Simulation summary

| Formula | Space group | Case | Theory | Remark | ΔE_sub [eV] |
|---|---|---|---|---|---|
| Pt2NiCuAl6 | P3m1 | Ge substituting for Al (next to 3 Cu and 3 Pt), 1 in 24 | r2SCAN meta-GGA | - | 1.51 |
| Cu9Sn2Sb | C2/m | Zn substituting for Cu (site 1 of 4), 1 in 36 | r2SCAN+SOC | doubtful: it includes the strain energy of another functional's geometry | 0.24 |
| Ta-Ir compound TaIr | Pmma | Sb-on-Ta substitution (site 1 of 2), 1 in every 12 substituted | DFT (PBEsol) | - | 1.67 |
| Ta-Nb-W-Co compound TaNb2WCo8 | P3m1 | vanadium-on-Nb substitution (next to 12 Co, 1 Nb and 3 W), 1 in every 6 substituted | r2SCAN+SOC | doubtful: it includes the strain energy of another functional's geometry | 0.31 |
| Sc4Ir7Ge6 (scandium iridium germanide) | Im-3m | Ga-on-Ge substitution, 1 in every 12 substituted | DFT (PBEsol) | - | 0.27 |
| Mg2TiIr5B2 | P4/mbm | Ta substituting for Ti, 1 in 4 | optB88-vdW | doubtful: it includes the strain energy of another functional's geometry | 0.77 |
| MgTi5N6 (magnesium titanium nitride) | C2/m | Zr-on-Ti substitution (site 3 of 3), 1 in every 15 substituted | HSE06 hybrid DFT | doubtful: it includes the strain energy of another functional's geometry | 0.51 |
| TaNb2MoC2 | P3m1 | N substituting for C (next to 6 Nb), 1 in 8 | HSE06 hybrid DFT | - | -0.82 |
| PRu2SiSr | I4mm | Cu-on-Ru substitution, 1 in every 10 substituted | DFT-LDA | doubtful: it includes the strain energy of another functional's geometry | 1.07 |
| α-AlF3 | - | O-on-F substitution, 1 in every 24 substituted | SevenNet-l3i5 (machine-learned potential) | - | 3.71 |
| AgZn3InS5 (silver zinc indium sulfide) | P1 | Bi-on-S substitution (site 2 of 10), 1 in every 20 substituted | HSE06 hybrid DFT | - | 3.32 |
| KAuCdSe2 (potassium gold cadmium selenide) | P-1 | Ba-on-K substitution, 1 in every 6 substituted | PBEsol+D3(BJ) | doubtful: it includes the strain energy of another functional's geometry | -0.86 |
| BaScAuTe3 (barium scandium gold telluride) | Cmcm | Se-on-Te substitution (3-fold site), 1 in every 18 substituted | r2SCAN+SOC | doubtful: it includes the strain energy of another functional's geometry | -0.48 |
| Ta-Pd compound TaPd2 | Immm | Ga-on-Pd substitution, 1 in every 18 substituted | HSE06 hybrid DFT | doubtful: it includes the strain energy of another functional's geometry | 0.10 |
| Sc3Cu4Si4 (scandium copper silicide) | C2/m | Ge-on-Si substitution (3-fold site), 1 in every 12 substituted | r2SCAN meta-GGA | - | 0.02 |
| As2Ga3InP2 | Amm2 | S-on-As substitution, 1 in every 8 substituted | mBEEF | doubtful: it includes the strain energy of another functional's geometry | 0.53 |
| Hf3Ir5B2 | P4/mbm | Fe substituting for Ir (4-fold site), 1 in 20 | DFT (PBEsol) | doubtful | -0.04 |
| Y4O (yttrium oxide) | Pm-3m | Hf-on-Y substitution (12-fold site), 1 in every 32 substituted | r2SCAN+SOC | - | 0.14 |
| Ta2CrB2 (tantalum chromium boride) | P4/mbm | Ti-on-Cr substitution, 1 in every 6 substituted | DFT (PBEsol) | - | 0.14 |
| CaZn2GaAl | I-4m2 | Cd substituting for Zn, 1 in 10 | r2SCAN meta-GGA | - | 0.43 |
| Cs-Rb-Mg-Bi compound CsRbMg2Bi2 | P4mm | In-on-Mg substitution, 1 in every 8 substituted | HSE06 hybrid DFT | doubtful: it includes the strain energy of another functional's geometry | 1.02 |
| Sr2CaPd3Sb4 (strontium calcium palladium antimonide) | C222 | Li-on-Pd substitution (8-fold site), 1 in every 9 substituted | HSE06 hybrid DFT | - | -0.07 |
| Pd-Al compound PdAl2 | Fm-3m | Li-on-Al substitution, 1 in every 32 substituted | r2SCAN+D3(BJ)-ATM+SOC | doubtful | 0.88 |
| thortveitite-type Ge2O7Sc2 | - | In-on-Ge substitution, 1 in every 6 substituted | r2SCAN+D3(BJ)-ATM | - | 3.68 |